Calculated properties

crystal & symmetry & system & method & remark & result \\
\hline
K2CuNbSe4 (potassium copper niobium selenide) & Fddd, no. 70 & - & r2SCAN+rVV10 & - & theoretical band gap 1.9 eV \\
Nb12WO33 & C2 & holes & HSE06 + SOC & The holes are so heavy that they may hop rather than move in bands, which the calculation assumes & Seebeck coefficient at 600 K (doping 1e+18 per cm³) 772 μV/K; Seebeck coefficient at 600 K (doping 1e+19 per cm³) 574 μV/K; Seebeck coefficient at 600 K (doping 1e+20 per cm³) 376 μV/K; Seebeck coefficient at 600 K (doping 1e+21 per cm³) 186 μV/K \\
Cd3 Se4 Te1 Zn2 & Imm2, no. 44 & - & r2SCAN and r2SCAN+rVV10 & - & static dielectric constant 10 \\
cubic ZnIn2S4 & Fd-3m, no. 227 & at 600 K & DFT (r2SCAN) & - & frequency below which heat is carried (50%) 33 cm-1; frequency below which heat is carried (90%) 94 cm-1 \\